Calculated properties

Crystal	Functional	Remark	Adsorption energy from the free atom (negative if bound) [eV]
individual O atom on the (110) surface of Al	r2SCAN+rVV10	not checked against measurements	-7.164
individual Ag atom on the (111) surface of Rh	r2SCAN+rVV10	this method missed its lab check on metal adatoms; the slab's magnetism may be an artefact	-2.864